hexagonal vanadium disilicide in P6222, random vacancies on the V sublattice, 10% of V sites, equivalent to 3.2 per 100 total lattice sites, no thermal vibrations, isotropic average | PBEsol + Kubo-Greenwood (remark: not checked against measurements; the host has few or slow carriers, so it may be off severalfold) | residual resistivity 195 μΩ cm | residual resistivity per defect concentration 61 μΩ cm per % of sites
hexagonal Nb7Ru6B8 in P6/m, structure optimized with r2SCAN | PBEsol + Boltzmann transport with a constant mean free path (remark: not checked against measurements) | transverse orbital magnetoresistance Δρ/ρ (averaged over three axes, with field times mean free path at 100 T nm) 3.6 % | transverse orbital magnetoresistance Δρ/ρ (averaged over three axes, with field times mean free path at 1000 T nm) 96 % | longitudinal orbital magnetoresistance Δρ/ρ (averaged over three axes, with field times mean free path at 100 T nm) 1.7 % | longitudinal orbital magnetoresistance Δρ/ρ (averaged over three axes, with field times mean free path at 1000 T nm) 32 %
self-trapped holes (a peroxide at charge +2) in amorphous In-Ga-Zn oxide (In:Ga:Zn = 2:3:1), on atoms within a few Å of an O site at the top of the valence band, originally bonded to Zn at 1.90 Å, Zn at 1.92 Å, In at 2.07 Å | DD-PBE0 (remark: a learned potential made the glass; not checked against measurements, and a related check on crystals missed; one site in one model) | transition level below conduction band (+2/0) 2.07 eV | transition level above valence band (+2/0) 1.44 eV
Sn single atom on a free-standing 1H-MoTe2 monolayer with a single O-for-Te substitution in the top Te layer, adsorbed from below | r2SCAN+rVV10 | Bader charge of Sn 0.15 e | Hirshfeld moment of Sn 1.35 μB | net spin moment 2 μB | shortest Sn-Te distance 2.83 Å
gas-phase dissociative ionization e⁻ + 1-C6H12 → CH2CHCH2CH2⁺ (rearranged) + C2H5 + 2 e⁻, parent molecule: 1-hexene | CCSD(T)//ωB97X-D3(BJ) | thermochemical threshold energy at 0 K 10.47 eV
elemental silicon, point defect Nb_i, net magnetization 1 μB (q = 0), 0 μB (q = -1) | HISS (remark: such values missed their lab check) | relaxation energy (charge 0, from the geometry of charge -1) 0.09 eV | Huang Rhys factor (charge 0, from the geometry of charge -1) 3.3 | effective phonon energy (charge 0, along the 0/-1 configuration coordinate) 26 meV | relaxation energy (charge -1, from the geometry of charge 0) 0.08 eV | Huang Rhys factor (charge -1, from the geometry of charge 0) 3.0 | effective phonon energy (charge -1, along the 0/-1 configuration coordinate) 27 meV
AlMe2Cl adsorbed on Ge(111), with one Cl on each top Ge atom, coverage 0.80 per nm², intact | rev-vdW-DF2//r2SCAN+rVV10 (remark: not checked against measurements; counts from the monomer, though the vapour can be largely dimers) | adsorption energy (negative if bound) -0.34 eV
Ruddlesden-Popper phase Sr3Ti2O7, cell relaxed at zero pressure | LDA (remark: not checked against measurements) | energy relative to 2 perovskite SrTiO3 + 1 rock-salt SrO -231.1 meV per formula unit
beta-Ga2O3 in C2/m, Al on Ga's site next to interstitial O, in its lowest form at each charge | r2SCAN (remark: not checked against measurements) | relaxation volume (charge -2, Fermi level at the valence band top) 6.4 Å³ | relaxation volume (charge -2, Fermi level at the conduction band bottom) -8.1 Å³ | slope of the formation energy with tensile biaxial strain in the (001) plane (charge -2, Fermi level at the valence band top) -40 meV/% | slope of the formation energy with tensile strain under uniaxial stress along [100] (charge -2, Fermi level at the valence band top) 110 meV/%
the gas-phase dissociative ionization e⁻ + CoCl2(OMe2) → CoCl2 + Me2O⁺ + 2 e⁻ | PBE0-D3(BJ)//ωB97X-D3(BJ) (remark: not checked against measurements) | thermochemical threshold energy at 0 K 10.44 eV
Al/Rh-terminated RhAl(110): Al(Me-amd)(C2H5)2* -> Al(C2H5)2* + Me-amd*, Me-amd: N,N'-dimethylacetamidinate | harmonic transition-state theory on r2SCAN+rVV10//rev-vdW-DF2 (remark: the same calculation in rev-vdW-DF2 missed its lab check on barriers; only an estimate, as no saddle converged) | log10 of the forward rate constant in s⁻¹ (200 °C) 11.3 | log10 of the forward rate constant in s⁻¹ (300 °C) 11.6 | log10 of the forward rate constant in s⁻¹ (400 °C) 11.8 | log10 of the backward rate constant in s⁻¹ (300 °C, per site at unit coverages) 10.8 | log10 of the reaction probability per collision from the gas (300 °C) 0.0
low-density non-crystalline InGaZnO4 (mass density 5.53 g/cm³), O atom (bonded to 2 Ga and 1 Zn; 2.67 Å from the defect) at an O vacancy holding one H (charge -1; as H on metal; the missing O was bonded to 1 Ga and 2 Zn; nearest metals Ga at 1.6 Å, Zn at 2.4 Å, Zn at 2.8 Å, Zn at 3.3 Å and Ga at 3.3 Å) | HSE06 on r2SCAN geometries (remark: such values missed their lab check; a learned potential made the glass; metals trap two of the electrons, and in HSE06 such forms are almost never as stable as charge +1) | quadrupole coupling C_Q of ¹⁷O 5.11 MHz
gaseous BMe2(O2CH), name: (formato)dimethylborane | PBE0-D3(BJ)//ωB97X-D3(BJ) (remark: not checked against measurements) | vertical ionization energy 10.83 eV | adiabatic ionization energy 9.66 eV
a bilayer of α-In2Se3 (fourfold side up) on α-In2Se3 (fourfold side down) sliding from AbBcA BaCcB to AbBcA CbAaC stacking, under a vertical pressure of 4 GPa, sites lettered from the bottom, anions in capitals | HSE06-D3(BJ) on r2SCAN+rVV10 geometries (remark: not checked against measurements; a layer's own planes slip at some shifts, so it may keep its form only by symmetry) | change in the electrostatic potential step (vacuum above minus below) -80.2 mV | switchable 2D polarization (half the magnitude of the change in the vertical dipole per area) 0.355 pC/m
Hf-substituted rutile TiO2 (1 Hf_Ti per 8-f.u. cell), stress-free, space group C2/m, the ideal rutile cell's axes a ≤ b, single domain at 0 K and fixed strain | r2SCAN+rVV10 with PBEsol's Born charges and ε∞ (remark: this method missed its lab check; undoped rutile TiO2 comes out much too soft) | mean static permittivity 199 | static permittivity along a 176 | static permittivity along b 176 | static permittivity along c 245
(La_Hf, V_O) defect pair at the 180° domain wall parallel to (010) in the polar orthorhombic Pca2₁ phase of Hf0.5Zr0.5O2, charge state +1, 3-fold O site, defect positions (0, 0, 0) and (-0.25, -0.25, 0.25) in the cell of the nonpolar parent phase, alternating cation layers along c, tetragonal pattern and polar-layer registry preserved, 1 defect/53 Å² of wall, O atoms stay in their cation tetrahedra as the wall advances | HSE06 on r2SCAN+rVV10 geometries (remark: not checked against measurements) | barrier for the same area of wall without the defect 0.145 eV
a-SiO2 slab with 4.1 surface OH per nm², reaction [C2H3O2]* + Mo(PhEt)2 → [C2H3O2]Mo(PhEt)* + PhEt (Mo(PhEt)2 = bis(ethylbenzene)molybdenum) at a full inhibitor layer of acetic acid (bound by AcOH + OH* → C2H3O2* + H2O; 3.4 per nm²), surface cell area 1.45 nm² | rev-vdW-DF2//r2SCAN+rVV10 (remark: not checked against measurements; from a constrained structure, not a true saddle; one patch of a glass that a learned potential made; the slab has a lower form) | transition-state energy (relative to the separated reactants) 1.43 eV | activation barrier (from the adsorbed state) 1.99 eV
the gas-phase dissociative ionization e⁻ + B(OMe)3 → B(OMe)2 + OCH3⁺ (rearranged) + 2 e⁻ | r2SCAN-D4//ωB97X-D3(BJ) (remark: not checked against measurements) | thermochemical threshold energy at 0 K 12.84 eV
amorphous Si3N4 surface with 4.3 NH2 nm⁻² and 4.3 NH nm⁻², reaction RuO4 → RuO4* (in which the surface's Si-N bond parts) at a full inhibitor layer of methanesulfonic acid (bound by MeSO3H + NH2* → CH3SO3* + NH3; 3.4 per nm²), surface cell area 1.16 nm² | optB88-vdW//r2SCAN+rVV10 (remark: not checked against measurements; a structure isn't fully relaxed; from a constrained structure, not a true saddle; its edge-sharing tetrahedra may be unusually reactive; its electronic state is in doubt; one patch of a glass that a learned potential made; other bonds change too; the slab has a lower form) | transition-state energy (relative to the separated reactants) 5.08 eV | activation barrier (from the adsorbed state) 5.70 eV | shift of the transition-state energy by the inhibitor (inhibited less uninhibited surface, each at its best site) 4.90 eV
reaction [Ir(OH)2(H2O)4]⁺(aq) ⇌ [Ir(OH)3(H2O)3](aq) + H⁺(aq) | PBE0-D3(BJ)/SMD//B3LYP-D4 with 12 explicit outer waters (remark: the same calculation in ωB97M-V/SMD missed its lab check; the method's mean absolute error on like measurements is 2.2 log units) | pKa at 25 °C 4.5
clean tungsten (110) surface, tetrakis(dimethylamido)hafnium adsorbed on a full inhibitor layer of methoxytrimethylsilane (bound by SiMe3(OMe) → SiC4H11O* + ½ H2; 2.7 per nm²), surface cell area 1.48 nm², p = 10 Pa | transition-state theory on r2SCAN+rVV10 (remark: not checked against measurements; with estimated vibrations) | log10 of the equilibrium fractional coverage by the intact molecule, ignoring reactions (250 °C) -9.7
hexagonal LaPdSn in P-62m, structure optimized with r2SCAN | r2SCAN with spin–orbit coupling + Boltzmann transport with a constant relaxation time (remark: the same calculation in r2SCAN missed its lab check on Hall coefficients for a constant mean free path; so anisotropic that a polycrystal's value can lie far from the mean) | ordinary weak-field Hall coefficient at 295 K (negative if electron-like) (field along a) 6.93 ×10⁻¹⁰ m³/C | ordinary weak-field Hall coefficient at 295 K (negative if electron-like) (field along c) -23.8 ×10⁻¹⁰ m³/C | ordinary weak-field Hall coefficient at 295 K (negative if electron-like) (averaged over directions) -3.32 ×10⁻¹⁰ m³/C
amorphous Ta2O5 with OH (rearranged, 1.6 HF adsorbed per nm²), 1.27 nm² supercell | r2SCAN+rVV10 (remark: from a provisional projection; one patch of a glass that a learned potential made) | mean H-O ICOHP (added H bonded to 1 O) -9.31 eV | mean H-O bond order ICOBI (added H bonded to 1 O) 0.75
reaction Ir(EtCp)(chd)* → Ir(chd)* + (EtCp)* on Ir(111), chd: 1,3-cyclohexadiene | rev-vdW-DF2 (remark: this method puts whole depositions too far uphill) | reaction energy (each species adsorbed separately) -2.90 eV